hafnium nitride bromide (HfNBr) in Pmmn / HSE06+D3 / formation enthalpy: -1.8 eV per atom
RbMg2InCl6 in Fm-3m / HSE06+D3 / formation enthalpy: -1.9 eV per atom
stannous monofluorophosphate (SnPO₃F) in Cc / DFT-r2SCAN / formation enthalpy: -2.2 eV per atom
PdPtI8 in Pmmm / rev-vdW-DF2 / formation enthalpy: -0.1 eV per atom
thorium(III) chloride (ThCl₃) in P6₃/m, non-spin-polarized / DFT-r2SCAN / formation enthalpy: -2.3 eV per atom
SbF₄ in C2 / r2SCAN+D4 / formation enthalpy: -2.5 eV per atom
SrHF₃ in P4/nmm / DFT-r2SCAN / formation enthalpy: -3.2 eV per atom
Rb₃N₃F₂ in C2/m / DFT-r2SCAN / formation enthalpy: -1.5 eV per atom
Bi₂Cu₂Ti₄Cs in P4/mmm / DFT-r2SCAN / formation enthalpy: -0.2 eV per atom
InAg₄La in F4̄3m / DFT-PBE / formation enthalpy: -0.3 eV per atom
SnIr₃Sc₃P₂ in P6̄ / DFT-r2SCAN / formation enthalpy: -1.1 eV per atom
AgNaO₂ in Pnma / r2SCAN+rVV10 / formation enthalpy: -0.8 eV per atom
La4PoO4Se in P4/mmm / DFT-r2SCAN / formation enthalpy: -3.3 eV per atom
Ge₂PoI₂ in R3m / r2SCAN+rVV10 / formation enthalpy: -0.1 eV per atom
SnCo₂Th₂ in Immm / DFT-r2SCAN / formation enthalpy: -0.3 eV per atom
ScAgSe₂ in P3m1 / r2SCAN+rVV10 / formation enthalpy: -1.2 eV per atom